First-principles data

Q: What does hybrid DFT (HSE06) give for N on the O site paired with Si on the La site in hexagonal lanthanum sesquioxide (P-3m1) (charge +1, spin 1/2, on the O site with 6 La at a mean 2.73 Å, about Cs symmetry, nucleus: La with 6 O at 2.39 to 2.73 Å and 1 N at 2.41 Å, 2.41 Å from the atom with the most spin) (remark: this charge is never the stable one; the isotropic part lacks core polarization)?
A: The lanthanum-139 principal hyperfine constant closest to zero is 218 MHz, the intermediate-magnitude principal value of the ¹³⁹La hyperfine tensor is 218 MHz and the largest-magnitude principal value of the ¹³⁹La hyperfine tensor is 409 MHz.